Calculated properties

Q: What does r2SCAN+rVV10 give for a wurtzite AlN(0001) thin-film capacitor with its top and bottom Ag(001) electrodes shorted together (8 cation planes thick, fcc Ag strained to fit the film, abrupt single-domain model) (remark: not checked against measurements)?
A: The lower principal value of the electrode's lattice-mismatch strain when fitted to the film (positive if stretched) is -7.0 % and the max. principal electrode strain for lattice matching to the film (tensile > 0) is -6.1 %.